DFT results

formula  space group  functional  Ni-site bond length averaged over the 10 nearest neighbours [Å]
NiPt2PdSi4  Pm  DFT (r2SCAN)  2.577
Fe2Ni4SeS3  Cm  DFT (r2SCAN)  2.554